Simulation summary

With r2SCAN, we obtain for FeMn4Si3 [P-31m] a shear modulus of 89 GPa and a Young's modulus of 221 GPa.
With r2SCAN, we obtain for Ti2ScN3 [P-3m1] a shear modulus of 190 GPa and a Young's modulus of 461 GPa.
With r2SCAN, we obtain for SnTiO4 [P-421m] a shear modulus of 107 GPa and a Young's modulus of 275 GPa.
Calculations on Dy6TlS4 [Cmcm] with r2SCAN yield a shear modulus of 44 GPa and a Young's modulus of 112 GPa.